Pb₄SnS₃Se₂ (Cm, no. 8) / vdW-DF-cx (remark: doubtful: it includes the strain energy of another functional's geometry) / enthalpy of formation: -0.7 eV per atom
Ti₄Ag₃Au₃ (Cmmm, no. 65) / DFT-PBEsol / enthalpy of formation: -0.2 eV per atom
Fe₆GaGe (Fm3̄m, no. 225) / DFT-PBEsol / enthalpy of formation: -0.1 eV per atom
Ca2ZrPbO6 (R3) / SevenNet-l3i5 (machine-learned potential) / enthalpy of formation: -2.5 eV per atom